DFT results

trigonal HfSnSe2Te2 (P3m1) (under 6 GPa) was studied in r²SCAN+D3(BJ), where its density of states within about 0.4 eV of the Fermi level equals 0.248 states/eV per atom.